Computed values

At the PBE level, ordered Ga0.6Al0.4As0.4Sb0.6 (R3m, #160) shows an a of 4.259 Å, a c of 52.16 Å, a calculated density of 4.731 g/cc, an average nearest-neighbor distance of 2.575 Å and a minimum interatomic distance of 2.494 Å. According to HSEsol, a (110)-oriented cubic barium chloride surface (Fm-3m, #225) (thickness t = 12.9 Å) has a computed Eg of 5.90 eV. According to PBE, As at the Sn position in SnHgMg6 (P4/mmm, #123) (1 of 4 replaced) has an average DOS within approximately ±0.4 eV of the Fermi level of 0.371 states/eV per atom. According to r2SCAN+rVV10, Al at the Ge position in In2GeSiO7 (Cm, #8) (1 of 4 replaced) has a net magnetic moment of the simulation cell (spin only) of 1 μ_B and a maximum spin magnetic moment on a single atom of 0.375 μ_B. At the PBEsol level, Ge substituting for Al in Mg2GaAl3O8 (R-3m) (1 in 6) shows a computed max. energy gap near EF of 2.988 eV and a computed E_gap (HOMO-LUMO) of 0.000 eV. According to PBE+D3, the (110) surface of CdO (F-43m) (9.0 Å film) has a surface formation energy of 1.05 J m⁻². In the lab, CdO (Fm-3m) shows a mean surface energy of 0.5 J/m² (rough surface enthalpy from heat of dissolution of powder, heat of solution calorimetry). According to Stillinger-Weber (force field), Cd3Zn2Te5 (Imm2) has a cell volume per atom of 31.6 Å³/atom. At the HSE06 level, the neutral Cu interstitial in β-cristobalite silica (I-42d, #122) ((001)-oriented, in-plane biaxial strain of +1%, supercell size 24 atoms) (remark: doubtful) shows a computed max. energy gap near EF of 2.088 eV. As measured, undoped SiO2 (quartz, P3121) has a band gap of 9.0 eV (approximate). At the PBE level, a neutral Ge antisite on the Rh site in B20 rhodium germanide (supercell size: 32 atoms) shows an average DOS within approximately ±0.4 eV of the Fermi level of 0.393 states/eV per atom. At the rSCAN level, a (010)-oriented ordered Sn0.2Ge0.8Se0.4Te0.6 surface (Cm, #8) (thickness t = 6.2 Å) (remark: doubtful: it includes the strain energy of another functional's geometry) shows a surface formation energy of 0.31 J m⁻². At the PBEsol level, the (100) surface of Fe5Ni2 (C2/m) (12.2 Å film) shows an average DOS within approximately ±0.2 eV of the Fermi level of 1.095 states/eV per atom, a DOS spin polarization near EF of -34.07 % and a maximum spin magnetic moment on a single atom of 2.615 μ_B. According to r2SCAN, the (110) surface of YSc3InN5 (I4mm) (6.9 Å film) has an E_vac − E_CBM of 2.37 eV.